Simulation summary

| Compound | Symmetry | System | Functional | Remark | Result |
|---|---|---|---|---|---|
| gaseous WSCl⁻ | - | triplet, anion of: chlorosulfidotungsten | ωB97X-D3(BJ) | a ground state's spin is unsure | d(W–S) 2.138 Å; d(W–Cl) 2.346 Å; Cl–W–S angle 180 ° |
| clean Mo(110) surface | - | Cl atom (bonded to Ta) of intact adsorbed TaCl5, coverage 0.89 per nm² | RPBE ΔSCF on r2SCAN+rVV10 geometries | its lab check passed, but had no case like this; at best metastable, as a reacted form is lower; a charge-transfer final state, so the main line may lie higher | E_B(Cl 2p3/2) (E_F = 0, calibrated to one experimental line) 197.54 eV |
| In-Ga-Zn oxide (amorphous, 1:1:4 metal atomic ratio) | - | O atom (bonded to 4 Zn; 3.23 Å from the defect) at an O vacancy (charge 0; the missing O was bonded to 4 Zn; nearest metals Zn at 1.5 Å, Zn at 1.8 Å, Zn at 1.9 Å, Zn at 3.2 Å and Zn at 3.3 Å) | LAK on r2SCAN geometries | such values missed their lab check; a learned potential made the glass | C_Q(¹⁷O) -1.76 MHz |
| the gas-phase oxidative addition Rh(hfac)(CO)2 + SiH4 → RhH(SiH3)(hfac)(CO)2 | - | hfac: hexafluoroacetylacetonate | ωB97M-V//ωB97X-D3(BJ) | this method missed its lab check on activation energies | ΔH‡ (298 K, singlet path, vs. separated reactants) 48.4 kJ/mol |
| OH⁻-induced splitting of GeH(SiH₃)₂-SiH₃ (SiGe model cluster) at its Ge–Si bond under aqueous conditions | - | 3 further explicit waters, etchant at 1 mol/L, direct path with no adduct | ωB97M-V/C-PCM//B3LYP-D4 | this method missed its lab check; ωB97M-V's barriers for Ge and SiGe are far above those from measured etch rates | Δ‡G at 25 °C (greatest increase from the reactants or any preceding local minimum) 122.9 kJ/mol; log10 of the reaction rate per bond in 1/s from the Eyring equation at 25 °C with 1 M etchant -8.7 |
| aminated monoclinic HfO₂(001) with 3.8 nm⁻² of bridging NH₂ and 3.8 nm⁻² of bridging OH | - | etch step *Hf + *OH + HCl(g) → *Hf-Cl + H2O(g) (HCl turning OH into H2O), 1.06 nm² cell | r2SCAN+rVV10 | not checked against measurements; other bonds change too; the surface is metastable, as it has a lower form | reverse barrier height referenced to the adsorbed products 1.20 eV; overall activation energy with desorption included, taken as the largest climb from any state to a later one 2.23 eV |
| gas-phase reaction InCl2(NCO) → InCl2 + NCO | - | - | a collision-limit estimate on ωB97M-V//PBE0-D3(BJ) | not checked against measurements | log10 of an upper bound on the high-pressure rate constant in s⁻¹ at 200 °C -19.4; log10 of an upper bound on the high-pressure rate constant in s⁻¹ at 300 °C -12.8; log10 of an upper bound on the high-pressure rate constant in s⁻¹ at 400 °C -8.2 |
| gallium zinc oxide (amorphous, 1 Ga per 2 Zn) | - | hydroxyl's H at interstitial H (charge -1; with two electrons trapped on metals) | HSE06 on r2SCAN geometries | such values missed their lab check, which had only other elements; a learned potential made the glass; some sites may ionize in a larger cell; some sites include a lasting rearrangement of the glass; most sites are probably less stable than at charge +1 | average absolute value of C_Q(²H) across 8 sites 0.228 MHz; minimum magnitude of the ²H quadrupolar coupling constant C_Q over 8 sites 0.130 MHz; upper end of the range of ²H C_Q magnitudes at 8 sites 0.297 MHz; 1σ variation over 8 sites in the unsigned ²H NMR quadrupolar coupling C_Q 0.066 MHz |
| clean (1̄11) face of ZrO₂ in the monoclinic phase | - | C atom (in C2H3O2; bonded to 2 O and C) of reacted acetic acid (split into C2H3O2 (on Zr) and H (on O)), coverage 0.75 per nm² | PBEsol ΔSCF on r2SCAN+rVV10 geometries | its lab check passed, but had no case like this; other products may be lower; less sure, as electrons probably drifted into a level that the hole pulls down | C 1s BE (vs. E_vac of the adsorbate-free surface, one-point calibration to experiment) 293.74 eV |
| Ru interstitial in a-TiO₂ | - | charge 0, mean over cells' lowest sites | HSE06 on r2SCAN geometries | not checked against measurements; a learned potential made the glass | incorporation energy relative to an isolated Ru atom -3.18 eV |
| wurtzite Al₀.₇₅Sc₀.₂₅N with 2.08% Si on the cation sublattice and 2.08% C on the anion sublattice | - | stress-free, one quasi-random Al35Sc12SiCN47 cell | DFT (LDA) | - | low-frequency dielectric constant for E ⊥ c, clamped cell 9.51; static dielectric tensor component ε_33 at fixed strain 12.88 |
| bond scission in a free Fe(C₆H₆) molecule yielding Fe and C₆H₆ | - | - | B2GP-PLYP-D3(BJ)//ωB97X-D3(BJ) | not checked against measurements | bond dissociation energy (BDE) at 0 K 0.18 eV |
| tetragonal (P42/nmc) Hf0.5Zr0.5O2 with Ca on 6.25% of the cation sites and compensating vacancies on 3.12% of the O sites | - | clamped to the polar phase's (001) plane at -2% biaxial strain, in its own lowest orientation, one quasi-random Hf15Zr15Ca2O62 cell | DFT (r2SCAN) | the same calculation in r2SCAN+rVV10 missed its lab check; the tetragonal cell is distorted, and is tetragonal only on average | ε_r^S (static, mean) 30.1; static dielectric constant ε_33 along the film normal (fixed strain, 4-fold axis along the normal) 24.9; smallest principal component of the clamped static dielectric tensor 23.9; intermediate principal low-frequency dielectric constant at constant strain, ionic plus electronic 28.3; largest principal static dielectric constant at fixed strain 38.0 |
| CHCC on W(110) | - | - | RPBE//rev-vdW-DF2 | the same calculation in rev-vdW-DF2 missed its lab check | E_form using CH₄ gas and H₂ gas as references 3.39 eV |
| the reaction Ru(CH3)Cp(CO)* → Ru(CH3)(CO)* + (Cp)* on Ru(0001) | - | - | harmonic transition-state theory on rev-vdW-DF2 | this method missed its lab check on barriers; DFT didn't follow the whole path | log10 k_fwd (s⁻¹) at 200 °C 6.7; log10 k_fwd (s⁻¹) at 300 °C 7.8; log10 k_fwd (s⁻¹) at 400 °C 8.6; common logarithm of the rate constant of the back reaction in s⁻¹ per site, at 300 °C and unit coverages -0.1 |
| additional H atom in a-Ti₄₂Si₈N₅₀ | - | in one cell, at the most stable site, with nearby atoms Si 1.50, Ti 2.19, N 2.40 Å away, without zero-point energy | PBEsol on rescaled r2SCAN geometries | not checked against measurements; the glass itself settled at a site, which makes this unsure; a learned potential made the glass | solution energy per atom at the most stable site relative to H₂ gas -0.78 eV |
| Cl⁻ formation from gaseous ZnCl(OH) by electron-induced ion-pair dissociation, leaving Zn(OH)⁺ | - | - | B2GP-PLYP-D3(BJ)//ωB97X-D3(BJ) | not checked against measurements | thermochemical threshold at 0 K 9.55 eV |
| an adlayer of atomic I on Al-terminated Al3Ti(110) | - | 1.4 nm² cell | RPBE//rev-vdW-DF2 | not checked against measurements | ΔE_f per adsorbate at 5.7 nm^-2 vs. I2(g), mean -1.07 eV; ΔE_f per adsorbate at 6.4 nm^-2 vs. I2(g), mean -0.98 eV |
| RhCp(CO)2 adsorbed on Rh(111) precovered with 5.7 CO per nm² | - | 1.57 nm² cell | rev-vdW-DF2 | - | minimum Rh-Rh bond length between adsorbate and surface 2.61 Å; nearest surface Rh distance from adsorbate C 1.93 Å; r_max(Rh–C), adsorbate-internal bonds 2.29 Å; longest intra-adsorbate C-C bond length 1.44 Å; r_max(C–O), adsorbate-internal bonds 1.18 Å |
| overlayer of N atoms on the mixed Ni/Si termination of NiSi(010) (axes chosen so that b < a < c) | - | 1.16 nm² cell | rev-vdW-DF2 | - | Φ at 6.9 adsorbates per nm² 4.92 eV; mean Bader charge per adsorbate at 6.9 per nm² -1.95 e |
| C-type dysprosium oxide | - | Mo_{Dy}, on the 8a site with 6 O neighbours at a mean 2.28 Å | hybrid DFT (HSE06) | - | d_min(Mo–O), q = +3 1.93 Å; off-centre displacement of the Mo atom at charge +3 0.00 Å; d_min(Mo–O), q = +2 1.99 Å; off-centre displacement of the Mo atom at charge +2 0.00 Å; d_min(Mo–O), q = +1 2.04 Å; off-centre displacement of the Mo atom at charge +1 0.00 Å |
| In-Ga-Zn oxide (amorphous, 1:4:1 metal atomic ratio) | - | Ga atom (neighbours O at 1.84, 1.93, 1.96 and 2.08 Å; H at 1.60 Å; nearest metal Ga at 2.86 Å; 1.6 Å from the defect) at interstitial H (charge -1; as H on metal; nearest metals Ga at 1.6 Å, Ga at 1.7 Å, Ga at 2.9 Å, Ga at 3.1 Å and Ga at 3.2 Å) | LAK ΔSCF on r2SCAN geometries | not checked against measurements; a learned potential made the glass; usually not the lowest form at this charge; without the cell's charged background, about 0.2 eV higher per unit of positive charge | Ga 2p core-level binding energy shift relative to the Ga average in the defect-free film -0.17 eV |
| hexagonal vanadium aluminum carbide | P6₃/mmc, No. 194 | neutral v_{Al} | DFT (r2SCAN) | not checked against measurements | formation energy relative to bulk Al 2.98 eV |
| indium gallium oxide (amorphous, 1 In per 5 Ga) | - | Ga atom (neighbours O at 1.84, 1.89, 1.96, 2.00 and 2.03 Å; nearest metal Ga at 3.07 Å; 2.43 Å from the defect) at interstitial H (charge +1; as a hydroxyl; nearest metals Ga at 2.3 Å, Ga at 2.4 Å, Ga at 2.5 Å, Ga at 2.8 Å and Ga at 3.4 Å) | HSE06 ΔSCF on r2SCAN geometries | not checked against measurements; a learned potential made the glass; includes a lasting rearrangement of the glass; without the cell's charged background, about 0.2 eV higher per unit of positive charge | Ga 2p core-level binding energy shift relative to the Ga average in the defect-free film 0.23 eV |